First-principles data

According to HSE06, Sc on Hf's site next to Si on Hf's site in HfZrO4 (space group Pc) (polar orthorhombic phase, Hf and Zr in alternate (001) planes, charge 0, spin 1/2, about C1 symmetry, nucleus: Zr with 7 O at 2.01 to 2.50 Å, 2.5 Å from the atom with the most spin) (remark: a lower, rearranged state exists; the isotropic part is numerically unsure by about 3 MHz; the isotropic part lacks core polarization) has a ⁹¹Zr Fermi contact term A_iso of 2.40 MHz.
At the HSE06 level, C on O's site next to Mg on Zr's site in monoclinic ZrO2 (space group P21/c) (charge 0, spin 1, on the O site with 3 Zr at a mean 2.09 Å, about C1 symmetry, nucleus: Zr with 6 O at 2.11 to 2.20 Å and 1 C at 2.36 Å, 2.36 Å from the atom with the most spin) (remark: the isotropic part is numerically unsure by about 3 MHz; the isotropic part lacks core polarization) shows a ⁹¹Zr Fermi contact term A_iso of -32.5 MHz.